Within DD-RSH-CAM, a carbon-site vacancy (V$_\text{C}$) in C$_3$Mg$_2$ in No. 12 (crystallographic site 2a located at 0, 0, 0) (remark: further charges may be stable) is found to have a transition level above valence band (-1/-2) of 2.05 eV and a transition level below conduction band (-1/-2) of 0.56 eV.
Within HSE06 hybrid DFT, the (010) surface of Na3NbS4 in Fdd2 (ending in S over S, S and Na, from the bulk band edges) is found to have an electron affinity of 3.56 eV.
A small hole polaron in AgGaHg$_2$S$_4$ in No. 121 was studied in r2SCAN meta-GGA (remark: no self-trapped carrier was found), where its trapping energy equals 0.00 eV.
Within r2SCAN meta-GGA, the (101) COTi$_4$ surface in No. 109 (Ti termination above Ti$_2$C, Ti and C) is found to have a work function of 4.34 eV.
N vacancy in ScGa3N4 in Cm (site 2a at 0.06 0 0.71) was studied in r²SCAN with HSE06 band edges (remark: further charges may be stable), where its unpaired electrons (charge +3) equals 0.00, its unpaired electrons (charge +2) equals 1, its unpaired electrons (charge +1) equals 0.00, its unpaired electrons (charge 0) equals 1 and its unpaired electrons (charge -1) equals 0.00.
Within r2SCAN meta-GGA, a substitutionally disordered alloy of (Sr$_{0.75}$Ca$_{0.25}$)$_2$CuO$_3$ in No. 71 is found to have a mixing energy of 11.0 meV/atom, an interaction parameter of 0.176 eV per shared site, a net spin moment of 0.00 μB/atom, a density of 5.21 g/cm³ and a volume above Vegard's law of 0.2 %.
Within HSE06 hybrid DFT, a gallium substitutional on hafnium adjacent to a scandium substitutional on hafnium (Ga$_\text{Hf}$–Sc$_\text{Hf}$) in ordered Hf$_{0.5}$Zr$_{0.5}$O$_2$ in No. 7 (modeled as an ordered alloy) (remark: the host may rearrange around Ga_Hf–Sc_Hf(0)) is found to have a net spin moment (charge 0) of 0 μB.
Within HSE06 hybrid DFT, Mn on Y's site in YAl3N4 in Cm is found to have a transition level above valence band (+2/+1) of 0.58 eV, a transition level below conduction band (+2/+1) of 3.16 eV, a transition level above valence band (+1/0) of 1.25 eV, a transition level below conduction band (+1/0) of 2.49 eV, a transition level above valence band (0/-1) of 2.06 eV and a transition level below conduction band (0/-1) of 1.68 eV.
the (110) α-MoSi$_2$ surface in No. 139 (MoSi$_2$ termination above MoSi$_2$) was studied in r2SCAN meta-GGA, where its surface energy equals 2.30 J/m².
Within r²SCAN+rVV10, FeTaTe$_3$ in No. 11 is found to have a layer thickness between outermost nuclei of 4.56 Å, a layer spacing in the crystal of 6.96 Å and a shortest contact between layers of 3.82 Å.
Sc5HfN4 in C2/m was studied in r2SCAN meta-GGA, where its nearest neighbours (Sc–N) equals 2.19 Å and its nearest neighbours (Hf–N) equals 2.25 Å.
Within r2SCAN meta-GGA, the (010) CaPdSi surface in No. 14 (CaPdSi termination above CaPdSi) is found to have a tensile surface stress averaged over directions of 0.8 N/m.
Interstitial germanium (Ge$_\text{i}$) in GeO$_4$Sr$_2$ in No. 33 was studied in r²SCAN with HSE06 band edges (remark: further charges may be stable), where its emission width at 300 K (hole capture at charge 0) equals 0.70 eV.
Within r²SCAN with HSE06 band edges, antisite barium on the magnesium sublattice (Ba$_\text{Mg}$) in Ba$_2$C$_6$MgN$_6$O$_6$ in No. 148 is found to have a transition level above valence band (+1/0) of 0.71 eV and a transition level below conduction band (+1/0) of 4.98 eV.
Within r²SCAN+rVV10 with HSE06 band edges, a tantalum-site vacancy (V$_\text{Ta}$) in S$_7$Sb$_2$Ta$_2$ in No. 44 (crystallographic site 2a located at 0, 0, 0) (remark: further charges may be stable) is found to have a transition level above valence band (+1/-1) of 0.33 eV, a transition level below conduction band (+1/-1) of 0.32 eV, a transition level above valence band (-1/-3) of 0.50 eV and a transition level below conduction band (-1/-3) of 0.15 eV.
Within r2SCAN meta-GGA, a neutral oxygen-site vacancy (V$_\text{O}$) in BaIn$_2$O$_{14}$P$_4$ in No. 15 (8f (0.07, 0.32, 0.41), under oxygen-rich growth conditions) is found to have a defect formation energy of 4.27 eV.
A carbon substitutional on antimony (C$_\text{Sb}$) in RbSb$_2$ in No. 12 (lattice site 4i, frac. coords [0.1, 0, 0.61]) was studied in r²SCAN+rVV10 with HSE06 band edges, where its transition level above valence band (+1/0) equals 0.09 eV, its transition level below conduction band (+1/0) equals 0.80 eV, its transition level above valence band (0/-1) equals 0.54 eV and its transition level below conduction band (0/-1) equals 0.34 eV.
A lanthanum–oxygen divacancy (V$_\text{La}$–V$_\text{O}$) in hexagonal La$_2$O$_3$ in No. 164 was studied in r2SCAN meta-GGA (remark: the host may rearrange around v_La–v_O(+1)), where its transition level above valence band (+1/-1) equals 0.57 eV.
Within r²SCAN+rVV10, the (001) BeTe$_4$Zn$_3$ surface in No. 121 (a half layer of Zn termination above 2 Te) is found to have an outer atoms move out from slab middle (Zn) of -1.30 Å.
Within HSE06 hybrid DFT, a magnesium substitutional on lanthanum (Mg$_\text{La}$) in Cu$_2$La$_2$O$_2$STe in No. 99 (at (0.5, 0.5, 0.27) on the 1b Wyckoff position) is found to have a transition level above valence band (0/-1) of 0.03 eV and a transition level below conduction band (0/-1) of 2.27 eV.
A boron substitutional on silicon (B$_\text{Si}$) in α-quartz O$_2$Si in No. 154 was studied in PBE0, where its transition level above valence band (+1/0) equals 0.63 eV and its transition level above valence band (0/-1) equals 2.29 eV.
The (001) surface of Ba2Gd(BO3)2Cl in P21/m (ending in Ba over Cl) was studied in r2SCAN meta-GGA, where its surface energy equals 0.38 J/m².
Within r²SCAN with HSE06 band edges, interstitial oxygen (O$_\text{i}$) in M-type O$_4$TaTb (growth conditions most conducive to defect formation) is found to have a formation energy with Fermi level in mid gap of 2.40 eV.
Within PBE0, a gallium substitutional on aluminum adjacent to a zinc substitutional on aluminum (Ga$_\text{Al}$–Zn$_\text{Al}$) in alpha-Al$_2$O$_3$ in No. 167 is found to have a transition level above valence band (+1/0) of 0.95 eV and a transition level above valence band (0/-1) of 1.39 eV.